Simulation summary

rhombohedral Ba2NiRhIn6 in R-3m; r²SCAN; interband contribution to ε2 at 0.5 eV: 22; interband contribution to ε2 at 0.75 eV: 41; interband contribution to ε2 at 1 eV: 42; interband contribution to ε2 at 1.25 eV: 37; interband contribution to ε2 at 1.5 eV: 33; interband contribution to ε2 at 2 eV: 22